According to rev-vdW-DF2, the reaction Rh(hfac)(CO)2* → Rh(hfac)(CO)* + CO* on Rh(111) precovered with 2.5 CH3 per nm² (1.57 nm² cell, hfac: hexafluoroacetylacetonate) (remark: the search may have missed a lower arrangement of the layer) has a Rh-C distance in the transition state (breaking bond) of 2.91 Å, a magnitude of the transition state's imaginary frequency (rigid slab) of 167 cm-1, a net Bader charge on the adsorbate in the transition state of -0.96 e and a zero-point correction to the forward barrier of -0.03 eV.